Be2SeTe(1 1 0) slab (I-42d) / DFT (r2SCAN) / surface energy 0.47 J/m2
LiNi2Sn (Fm-3m), (111) surface, no spin / DFT (r2SCAN) / surface energy 1.21 J/m2